DFT results

Cr3RhB3 [Cmcm, #63] by DFT (r2SCAN) => magnetic moment 0.00 μB/atom
Li3La2NpS6 [C2/m, #12] by DFT (r2SCAN) => magnetic moment 0.00 μB/atom
Ca6PtBi2 [P-62m, #189] by r2SCAN+rVV10 => magnetic moment 0.08 μB/atom
Zr2TiZnC [P4/mmm, #123] by DFT (r2SCAN) => magnetic moment 0.00 μB/atom
TlAgPaTe3 [Cmcm, #63] by r2SCAN+rVV10 => magnetic moment 0.00 μB/atom
Mg14MnSn [Amm2, #38] by DFT (r2SCAN) => magnetic moment 0.00 μB/atom
Zr5AgPb3 [P6_3/mcm, #193] by DFT (r2SCAN) => magnetic moment 0.00 μB/atom
Gd7O12 [R-3] by DFT (r2SCAN) => magnetic moment 2.42 μB/atom
Ag2Cr2VS6 [C2/m, #12] by DFT (r2SCAN) => magnetic moment 0.64 μB/atom
Fr2RbRuF6 [Fm-3m, #225] by DFT (r2SCAN) => magnetic moment 0.10 μB/atom
Sr4CaYCu4Ga2O14 [C2] by DFT (r2SCAN) => magnetic moment 0.00 μB/atom
CeRh4B4 [P42/nmc] by DFT (r2SCAN) => magnetic moment 0.00 μB/atom